First-principles data

When a neutral F_i center in yttrium scandate [R-3] (pure-element reservoirs, 40-atom supercell) is calculated with r2SCAN, the E_f is -0.9 eV.